Simulation summary

formula	system	functional	remark	thermochemical threshold at 0 K [eV]
the gas-phase dissociative ionization e⁻ + NEtMe → NEt⁺ (rearranged) + CH3 + 2 e⁻	parent molecule: ethylmethylaminyl radical	PBE0-D3(BJ)//ωB97X-D3(BJ)	not checked against measurements	10.00